Calculated properties

DFT-PBEsol run on tetragonal Sn2AuInAg2 (P-4m2, #115) finished: formation energy from the elements = 0.01 eV/atom
r2SCAN+D3(BJ)-ATM run on CuVO3 (Cmcm) finished: formation energy from the elements = -1.83 eV/atom
SOGGA11 run on trigonal Pt3NiCo5 (P31m, #157) finished: formation energy from the elements = -0.08 eV/atom
DFT (LDA) run on Cs2KMoF6 (Fm-3m) (remark: doubtful: it includes the strain energy of another functional's geometry) finished: formation energy from the elements = -2.79 eV/atom
SCAN run on tetragonal Ga3PdIr2 (P4/mmm, #123) (remark: doubtful: it includes the strain energy of another functional's geometry) finished: formation energy from the elements = -0.46 eV/atom
PET-MAD-S 1.6 (machine-learned potential) run on trigonal Ti2CN4 (P-3m1, #164) finished: formation energy from the elements = -1.06 eV/atom
hybrid DFT (HSE06) run on CuInSe2 (P3m1) (remark: doubtful: it includes the strain energy of another functional's geometry) finished: formation energy from the elements = -0.52 eV/atom; vs measured: CuInSe2 (I-42d): formation enthalpy -200 kJ/mol
hybrid DFT (HSE06) run on tetragonal FeLa3Sb (P4mm, #99) finished: formation energy from the elements = -0.28 eV/atom
WC run on CsLiCdO2 (P3m1) (remark: doubtful: it includes the strain energy of another functional's geometry) finished: formation energy from the elements = -1.28 eV/atom
r2SCAN+D3(BJ) run on Y2SeS2 (C2/m) (remark: doubtful: it includes the strain energy of another functional's geometry) finished: formation energy from the elements = -2.40 eV/atom
PET-OMat-S (machine-learned potential) run on trigonal MoNbGe2 (P3m1, #156) finished: formation energy from the elements = -0.16 eV/atom
hybrid DFT (HSE06) run on Si5Ge (I-4m2) (remark: doubtful: it includes the strain energy of another functional's geometry) finished: formation energy from the elements = 0.01 eV/atom
DFT-PBEsol run on trigonal Zr2SSeTe2 (P3m1, #156) (remark: doubtful: it includes the strain energy of another functional's geometry) finished: formation energy from the elements = -1.01 eV/atom
rVV10 run on trigonal GaAl2P3Ge3S3 (P31m, #157) finished: formation energy from the elements = -0.48 eV/atom
DFT (LDA) run on tetragonal NiCs2Br5 (I4mm, #107) (remark: doubtful: it includes the strain energy of another functional's geometry) finished: formation energy from the elements = -1.35 eV/atom
DFT-PBEsol run on CuGaC4P2N2 (Cmm2) finished: formation energy from the elements = 0.75 eV/atom